Computed values

formula, case, functional, remark, Arrhenius activation energy of the surface reaction starting from the adsorbed state at 250 °C [eV], "lg(A/s⁻¹) for the forward reaction of the adsorbed reactant, T = 250 °C", log10 of the rate constant from the adsorbed state in s⁻¹ at 250 °C, "lg(k_rev/s⁻¹), T = 250 °C", lg of the reactive collision probability at the surface at 250 °C
"amorphous SiO2 with a methylated surface, used as a model of SiOCH, having 2.8 Si-CH3 and 1.4 OH per square nanometer", "reaction O-H* + Mo(NtBu)2(NMe2)2 → O-Mo(NtBu)2(NMe2)* + HNMe2 (Mo(NtBu)2(NMe2)2 = bis(tert-butylimido)bis(dimethylamido)molybdenum), 1.45 nm² supercell, gas pressure 10 Pa", transition-state theory on r2SCAN+rVV10, this method missed its lab check on sticking probabilities; one patch of a glass that a learned potential made; the slab may have a lower form, 0.14, 12.4, 11.1, 6.1, -0.2